Computed values

- CuNbO3 (R-3c): r2SCAN Cu-site V_zz 6.23 ×10²¹ V/m², EFG asymmetry (Cu) 0.00, magnitude of e²qQ/h at the Cu site 33.1 MHz, highest Cu NQR frequency 16.6 MHz, Nb-site V_zz -3.11 ×10²¹ V/m², EFG asymmetry (Nb) 0.00
- AuBaMg4Zn2 (R-3m): r2SCAN Ba-site V_zz -4.89 ×10²¹ V/m², EFG asymmetry (Ba) 0.00, magnitude of e²qQ/h at the Ba site 27.9 MHz, highest Ba NQR frequency 14.0 MHz, Zn-site V_zz 1.42 ×10²¹ V/m², EFG asymmetry (Zn) 0.00